Calculated properties

| crystal | space group | system | method | remark | formation energy [eV/atom] | measured |
|---|---|---|---|---|---|---|
| perovskite-type RbNbO3 | Amm2 | - | HSE06 | - | -2.57 | - |
| ordered HfSnS₃.₅Te₀.₅ | Cm, #8 | - | r²SCAN+D3(BJ) | - | -1.08 | - |
| CsBiS₂ | R3m, #160 | - | HSE06 | - | -0.78 | - |
| TiRh4Zn2Al | P4/mmm | - | r2SCAN | - | -0.87 | - |
| FePdNi4 | P-3m1 | 1 + 1 superlattice | LDA | doubtful: it includes the strain energy of another functional's geometry | 0.08 | - |
| Co3Pt | I4/mmm | - | MACE-MPA-0 (machine-learned potential) | - | -0.06 | - |
| Co₄NiAg | Amm2, #38 | - | r2SCAN | - | 0.18 | - |
| PdRhAl4 | P4/mmm | 1 + 1 superlattice | r2SCAN | - | -0.68 | - |
| ordered Zr₀.₅Ti₀.₅Co₂ | F-43m, #216 | - | WC | doubtful: it includes the strain energy of another functional's geometry | -0.32 | - |
| SnPbMg2Se2Te2 | P3m1 | 1 + 1 superlattice | LDA | doubtful: it includes the strain energy of another functional's geometry | -0.60 | - |
| PdCuTe₂Se₂ | P2, #3 | 2 + 2 superlattice | HSE06 | - | -0.16 | - |
| LaIr₂AsSi | I4mm, #107 | - | optB88-vdW | doubtful: it includes the strain energy of another functional's geometry | -0.75 | - |
| CoSnPb | P4/nbm, #125 | 2 + 2 superlattice | HSE06 | doubtful: it includes the strain energy of another functional's geometry | 0.37 | - |
| fluorite-type purple plague | - | - | r2SCAN | - | -0.49 | formation enthalpy = -30.2 kcal/mol, or -0.437 eV/atom (298 K) |
| ordered RuPSe₀.₅S₀.₅ | Pc, #7 | 2 + 2 superlattice | PBEsol | - | -0.60 | - |
| FeB-type zirconium monogermanide | - | - | MS-PBEl | doubtful: it includes the strain energy of another functional's geometry | -0.90 | - |